Computed values

Formula	Space group	System	Functional	Remark	Result	observed
TlAlO2	Ima2, No. 46	-	r2SCAN	-	hole eff. mass (directional harmonic avg.) 3.490 m_0	-
MnSnSb2O8	Cmmm	-	PBEsol	not the ground state	net magnetic moment μ 0.39 μB/atom	-
NbMo2C2	R-3m, No. 166	-	PBEsol	-	average volume per atom 11.8 Å³ per atom	-
Sc2Ge2O7	C2/c	-	r2SCAN	doubtful	me* 0.56 m_0	-
Ti4Ru2NiAl9	P4mm, No. 99	+2% strain applied along the [001] axis	r2SCAN	-	average lateral strain -0.674 %	-
Eu2ZnH6	P-3m1, No. 164	-	PBEsol	-	density of electronic states g(E) within roughly 0.2 eV on either side of the Fermi level 0.095 states/eV per atom; spin polarization near EF 82.90 %; Hill shear modulus 47.75 GPa; E_VRH 114.7 GPa; C11 132.5 GPa; C12 27.45 GPa	-
Sr2TeSe2	I4/mmm	at 4 GPa	vdW-DF-cx	-	hole eff. mass (directional harmonic avg.) 0.459 m_0	-
ScInPbI6	P312, No. 149	-	SevenNet-l3i5 (machine-learned potential)	-	Hill shear modulus 3.73 GPa; E_VRH 9.72 GPa; C11 16.76 GPa; C12 8.99 GPa; C13 4.89 GPa; C33 9.04 GPa	-
K5AuO2Se	P4/mmm	-	SCAN+rVV10	-	enthalpy of formation -1.27 eV atom⁻¹	-
La2SbS	Imma, No. 74	lattice fixed to that of La2SbSe	r2SCAN	-	computed band gap Eg 0.00 eV	-
Ba3Pb5O8	I4mm, No. 107	-	PBEsol	doubtful	hole eff. mass (directional harmonic avg.) 1.927 m_0	-
CdHgZnSe3	P3m1, No. 156	lattice fixed to that of CdHgZnS3	PBEsol	-	mean nearest-neighbour distance 2.431 Å; average Se-site bond length (4 nearest neighbors) 2.472 Å	-
NpAsTe	P4/nmm, No. 129	+3% strain along the [001] axis, no transverse cell relaxation	HSE06	-	density of electronic states g(E) within roughly 0.2 eV on either side of the Fermi level 0.716 states/eV per atom; spin polarization near EF 81.33 %; maximum spin magnetic moment on a single atom 3.371 μ_B	-
SrGeV2O8	P-3, No. 147	-	r2SCAN	-	enthalpy of formation -2.58 eV atom⁻¹	-
KPtF3	Pm-3m, No. 221	-	PBEsol	-	min. optical phonon freq. at Γ (imag. as negative) 51.61 cm-1	-
γ-tellurium dioxide	-	-1% strain applied along the [001] axis	DSH+SOC	-	computed band gap Eg 5.02 eV	unstrained TeO2 (amorphous): optical gap 3.37 eV